Computed values

1. methylated amorphous SiO2 (a model of SiOCH), with 2.8 Si-CH3 and 1.4 OH per nm², aniline adsorbed, 1.45 nm² cell: transition-state theory on HSE06-D3(BJ)//r2SCAN+rVV10 (remark: not checked against measurements; one patch of a glass that a learned potential made; the slab may have a lower form) activation energy for molecular desorption from the Arrhenius equation at 250 °C 0.94 eV, log10 k$_{des}$ (k$_{des}$ in s⁻¹) for desorption of the intact molecule at 150 °C 6.3, log10 k$_{des}$ (k$_{des}$ in s⁻¹) for desorption of the intact molecule at 250 °C 8.5, log10 k$_{des}$ (k$_{des}$ in s⁻¹) for desorption of the intact molecule at 350 °C 9.9, log10 k$_{des}$ (k$_{des}$ in s⁻¹) for desorption of the intact molecule at 450 °C 11.0
2. a-Si$_3$N$_4$ surface bearing 4.3 NH$_2$ groups and 4.3 NH groups per nm², MoCl5 adsorbed on a full inhibitor layer of HCOOH (bound by HCOOH + NH2* → CHO2* + NH3; 4.3 per nm²), 1.16 nm² cell: transition-state theory on HSE06-D3(BJ)//r2SCAN+rVV10 (remark: not checked against measurements; one patch of a glass that a learned potential made; the slab has a lower form; with estimated vibrations) activation energy for molecular desorption from the Arrhenius equation at 400 °C 1.16 eV, log10 k$_{des}$ (k$_{des}$ in s⁻¹) for desorption of the intact molecule at 250 °C 6.4, log10 k$_{des}$ (k$_{des}$ in s⁻¹) for desorption of the intact molecule at 400 °C 9.0, log10 k$_{des}$ (k$_{des}$ in s⁻¹) for desorption of the intact molecule at 550 °C 10.5